Simulation summary

Formula & Symmetry & Case & experiment & Method & Remark & Electron affinity [eV] \\
\hline
As & - & slab cut parallel to the (112̄0) plane, approx. thickness 10 Å, Sb instead of the outermost As & - & HSE06 & - & 3.89 \\
MgTe & - & (10-10) film, about 7 Å thick, with Se for the outermost Te & - & HSE06 & - & 3.78 \\
ferroelectric NaNO₂(010) slab & - & thickness t = 8.1 Å & - & PBEsol+D3(BJ) & - & 4.44 \\
GaBAs2 & R3m & (11-20) surface, 14.9 Å film & - & PBE & - & 4.41 \\
BiSb3Te6 & Cm & sheet, 2 layers & - & HSEsol & - & 4.35 \\
hexagonal ZnSe(101̄0) slab & - & thickness t = 10.5 Å & ZnSe (cubic, F-43m): electron affinity 4.09 eV & HSE06@PBE & - & 3.80 \\
HfZrO4 & P21/m & (010) surface, 5.4 Å film & - & PBEsol & doubtful: the cell's symmetry or starting geometry may have kept it from a lower structure & 2.28 \\
Li2HCl & R-3m & (11-20) surface, 5.0 Å film & - & PBEsol & - & 1.76 \\
LaLuO3 & Pnma & (100) surface, 9.0 Å film & - & PBE & - & 2.21 \\
WSeS & C2/m & sheet, 4 layers & - & r2SCAN+D3(BJ)-ATM & - & 3.88 \\
YScAlN₃(112̄0) slab & P3m1 & thickness t = 4.8 Å & - & LDA & - & 3.17 \\
In₂CO(112̄0) slab & P3m1 & thickness t = 3.7 Å & - & r2SCAN & - & 4.73 \\